DFT results

baddeleyite-type hafnium oxide, lead-for-hafnium substitution (PbHf), charge +1, spin 1/2, about C1 symmetry, nucleus: Pb with 7 O at 2.10 to 2.35 Å, part of the defect, 2.35 Å from the atom with the most spin | DFT-HSE06 (remark: the isotropic part lacks core polarization) | ²⁰⁷Pb hyperfine tensor eigenvalue smallest in absolute value: -51.9 MHz | principal ²⁰⁷Pb hyperfine value, middle in magnitude: -57.4 MHz | principal ²⁰⁷Pb hyperfine coupling constant of largest magnitude: -70.9 MHz